Computed values

At the r2SCAN with semicore states level, an In atom (bonded to 4 O at 2.01 to 2.11 Å) in low-density amorphous InGaZnO4 (5.24 g/cm³) (defect-free, quenched sample 4) (remark: such values missed their lab check, which had only other elements; a learned potential made the glass; the sign means little, as η is near 1) shows a ¹¹⁵In quadrupole coupling C_Q (eQV_zz/h) of 319 MHz.